Computed values

With LDA, we obtain for AuPdZn in Cm, No. 8 an electronic density of states near the Fermi level (within about 0.2 eV) of 0.225 states/eV per atom.
Calculations on Nb2SiC in P63/mmc (on the lattice of Nb2GaC) with r²SCAN yield an electronic density of states near the Fermi level (within about 0.2 eV) of 0.520 states/eV per atom.
With vdW-DF-C09, we obtain for C2NiSc in Amm2, No. 38 (on the lattice of LaNiC2) an electronic density of states near the Fermi level (within about 0.2 eV) of 0.405 states/eV per atom and a Fermi velocity averaged over the Fermi surface of 3.067 10⁵ m/s.
With LAK, we obtain for Al6NbTi in C2/m, No. 12 an electronic density of states near the Fermi level (within about 0.2 eV) of 0.302 states/eV per atom.
With HSE06, we obtain for PdSn2 in Pnnm, No. 58 an electronic density of states near the Fermi level (within about 0.2 eV) of 0.327 states/eV per atom.
Calculations on Ru3V2Zn in P4/mmm, No. 123 (-2.4% uniaxial strain along [001]) with AM05 yield an electronic density of states near the Fermi level (within about 0.2 eV) of 0.696 states/eV per atom.
With r²SCAN, we obtain for Ni2SbSn in P-6m2, No. 187 (+2.4% biaxial strain in the (0001) plane) an electronic density of states near the Fermi level (within about 0.2 eV) of 0.473 states/eV per atom, a Fermi velocity averaged over the Fermi surface of 6.910 10⁵ m/s, an intraband plasma frequency ωp (isotropic average) of 6.306 eV, a ħω_p,ab of 7.001 eV, a c-axis unscreened plasma energy of 4.612 eV and a ρ0λ averaged over transport directions of 9.970 10⁻¹⁶ Ω m².
Calculations on Al3B2NP4 in R3m with GGA-PBEsol yield an electronic density of states near the Fermi level (within about 0.2 eV) of 0.086 states/eV per atom.